DFT results

Compound & Symmetry & Theory & LiCl–AgCl mixing energy (Fm-3m endmembers as reference) [meV per atom] \\
\hline
Li3AgCl4 & Pm-3m & MACE-MPA-0+D3(BJ) (machine-learned potential) & 38.78 \\